First-principles data

1. HfNi2B2 (I4/mmm, no. 139): PET-OMat-S (machine-learned potential) G_VRH 135.2 GPa, Young's modulus (Voigt–Reuss–Hill average) 340.4 GPa, c11 361.5 GPa, c12 189.5 GPa, c13 152.4 GPa, c33 410.6 GPa
2. Cs2SnCl6 (P-3m1, no. 164): PET-MAD-S 1.6+D3(BJ) (machine-learned potential) G_VRH 7.01 GPa, Young's modulus (Voigt–Reuss–Hill average) 18.14 GPa, c11 33.31 GPa, c12 10.83 GPa, c13 6.29 GPa, c33 22.23 GPa